Calculated properties

- dissociation of adsorbed Ti(CH<sub>3</sub>CH(CH<sub>3</sub>)O)3 into adsorbed Ti(CH<sub>3</sub>CH(CH<sub>3</sub>)O)2 and adsorbed CH<sub>3</sub>CH(CH<sub>3</sub>)O on Ti<sub>5</sub>Si<sub>3</sub>(0001) with Si/Ti termination: RPBE//rev-vdW-DF2 (remark: this method puts whole depositions too far uphill; the program warned about an electronic state) reaction energy (each species adsorbed separately) -0.55 eV
- the reaction Ni(iPr-amd)* + H* → Ni* + HiPr-amd* on Al-terminated Ni2Al3(10-11), HiPr-amd: N,N'-diisopropylacetamidine, iPr-amd: N,N'-diisopropylacetamidinate: optB88-vdW//rev-vdW-DF2 (remark: this method puts whole depositions too far uphill) reaction energy (each species adsorbed separately) 0.50 eV
- the reaction CuI* → Cu* + I* on Al-terminated θ-CuAl2(001) precovered with 21.9 Cu per nm², 1.46 nm² cell: RPBE//rev-vdW-DF2 (remark: this method puts whole depositions too far uphill; the surface itself rearranges; the layer rearranges into a lower form than its reference; an adsorbed state may be short-lived; it may split as it lands; the layer has a lower arrangement that the search missed; the layer is metastable; the products may have a lower form, or attract) reaction energy (each species adsorbed separately) 0.95 eV
- β-Si<sub>3</sub>N<sub>4</sub>(0001) slab with 6.0 OH and 6.0 NH surface sites per nm², reaction O-H* + Si2Cl6 → O-Si(SiCl3)Cl2* + HCl (first ligand exchange; SiCl3 = trichlorosilyl), simulation cell of area 1.50 nm²: RPBE//r²SCAN+rVV10 (remark: not checked against measurements) reaction energy (from the separated reactants to the separated products) 0.49 eV